First-principles data

Calculations on intergranular diffusion of zinc along the Σ3(112)[1-10] symmetrical tilt boundary of bcc molybdenum with RPBE (remark: the same calculation in r2SCAN missed its lab check) yield a Zn_Mo–V_Mo pair migration barrier along [1-10] of 1.41 eV and a Zn_Mo–V_Mo pair migration barrier along [11-1] of 1.19 eV.